First-principles data

With r²SCAN, we obtain for calcium phosphide (Ca3P4) (space group Fdd2) a density of 2.584 g cm⁻³, a mean nearest-neighbour distance of 2.509 Å, a length of lattice vector a of 13.70 Å, a cell parameter along the b axis of 16.48 Å, a unit cell dimension c of 5.557 Å and a ⟨dNN⟩ (Ca site, 8-fold coordination) of 2.993 Å.
With GGA-PBE, we obtain for gallium lutetium oxide (Ga3LuO6) (space group R3) a density of 7.292 g cm⁻³, a mean nearest-neighbour distance of 1.978 Å, a length of lattice vector a of 5.211 Å, a unit cell dimension c of 13.95 Å and a ⟨dNN⟩ (Lu site, 6-fold coordination) of 2.216 Å.